Calculated properties

formula, system, functional, remark, largest free energy barrier at 25 °C measured from the reactants or any preceding minimum [kJ mol⁻¹]
breaking of the Si-N bond of Si(OSiH3)(NH2)2-NHSiH3 by HF together with HCl in water (silicon oxynitride cluster model), "associative mechanism, not the lowest pathway located, 3 additional explicit waters, preformed etchant complex at 1 mol/L", LC-ωPBE-D3(BJ)/SMD//B3LYP-D4, this method missed its lab check; ωB97M-V's Si-N barriers are far below those from measured etch rates, 37.2
the aqueous oxidation of the Si-Si bond of SiH3-SiH3 (a cluster model of silicon) by H2O2, "4 further explicit waters, etchant at 1 mol/L, an alternative to the lowest path found, multistep oxidation", ωB97M-V/SMD//B3LYP-D4, this method missed its lab check, 127.0